Simulation summary

When the reaction Al(CH3CH(CH2)CH3)3Cl* + Ti(N(CH3)2)2Cl* → Ti(CH3CH(CH2)CH3)(N(CH3)2)2Cl* + Al(CH3CH(CH2)CH3)2Cl* on Al-terminated γ-TiAl(110) is calculated with harmonic transition-state theory on rev-vdW-DF2 (remark: this method missed its lab check on barriers; a lower minimum lies just before the saddle), the log10 of the forward rate constant in site⁻¹ s⁻¹ at 200 °C and unit coverages is -5.6, the log10 of the forward rate constant in site⁻¹ s⁻¹ at 300 °C and unit coverages is -2.5 and the log10 of the forward rate constant in site⁻¹ s⁻¹ at 400 °C and unit coverages is -0.4.
When the reaction RhCl2* → RhCl* + Cl* on Rh(111) precovered with 15.9 Si per nm² (1.01 nm² cell) is calculated with harmonic transition-state theory on RPBE//rev-vdW-DF2 (remark: a bond is so stretched that an adsorbate may be little more than its pieces), the decadic logarithm of the forward rate coefficient in s⁻¹ at 200 °C is 9.5, the decadic logarithm of the forward rate coefficient in s⁻¹ at 300 °C is 10.1 and the decadic logarithm of the forward rate coefficient in s⁻¹ at 400 °C is 10.4.